First-principles data

1. europium cadmium phosphide EuCd2P2 [P-3m1]: DFT-r2SCAN Im ε_inter at ħω = 3 eV 13, Im ε_inter at ħω = 5 eV 11
2. intermetallic Ba6AgAu5 [Immm]: DFT-r2SCAN Ag-site Vzz 0.49 ×10²¹ V/m², asymmetry parameter of the electric field gradient at Ag 0.76
3. calcium zinc oxide CaZnO2 [P3_121]: DFT-r2SCAN electron effective mass 0.41 m₀
4. Sc2V2Ge2C [I4/mmm]: DFT-r2SCAN Ge 4p electron count per atom (filled states) 3.3, centre of gravity of the occupied Ge 4p states with respect to the Fermi energy -2.83 eV, C 2p electron count per atom (filled states) 3.3, centre of gravity of the occupied C 2p states with respect to the Fermi energy -4.14 eV